[r²SCAN] Mg2VN3 (Cmc21): shear modulus μ = 58 GPa, elastic modulus = 153 GPa
[r²SCAN+rVV10] ScTe4 (P4/mcc): shear modulus μ = 21 GPa, elastic modulus = 51 GPa
[r²SCAN] CaTaB4 (Pbam, no. 55): shear modulus μ = 153 GPa, elastic modulus = 360 GPa
[r²SCAN] Ti3SnC2 MAX phase (P63/mmc, no. 194): shear modulus μ = 122 GPa, elastic modulus = 295 GPa [observed: Young's modulus 245 GPa (312 MAX phase, 298 K, mean over grain orientations, nanoindentation)]
[r²SCAN] CdAlBiTe (R3m, no. 160): shear modulus μ = 20 GPa, elastic modulus = 51 GPa
[r²SCAN] Sc6Os7Al16 (Fm-3m, no. 225): shear modulus μ = 86 GPa, elastic modulus = 216 GPa
[r²SCAN] Li4Ta3NbO12 (R3, no. 146): shear modulus μ = 86 GPa, elastic modulus = 211 GPa
[r²SCAN] La2Ni2Si (Immm): shear modulus μ = 21 GPa, elastic modulus = 58 GPa
[r²SCAN] Ti2NbB4 (Immm, no. 71): shear modulus μ = 225 GPa, elastic modulus = 519 GPa
[r²SCAN] Nb5Sn (C2/m, no. 12): shear modulus μ = 58 GPa, elastic modulus = 156 GPa
[r²SCAN] La3AlO6 (Cmc21, no. 36): shear modulus μ = 49 GPa, elastic modulus = 130 GPa
[r²SCAN] L12 titanium trialuminide (Pm-3m, no. 221): shear modulus μ = 79 GPa, elastic modulus = 194 GPa [observed: TiAl3 (tI8, I4/mmm): shear modulus 93 GPa (polycrystal, average of single-crystal constants); TiAl3 (I4/mmm): Young's modulus 215 GPa]
[r²SCAN] ThCo2As2 (P4/nmm, no. 129): shear modulus μ = 81 GPa, elastic modulus = 208 GPa
[r²SCAN] KCaAl2F9 (C2221): shear modulus μ = 34 GPa, elastic modulus = 84 GPa
[r²SCAN+rVV10] TiTe5 (Cmcm, no. 63): shear modulus μ = 11 GPa, elastic modulus = 30 GPa
[r²SCAN+rVV10] Ga3AlN4 (Pm, no. 6): shear modulus μ = 118 GPa, elastic modulus = 296 GPa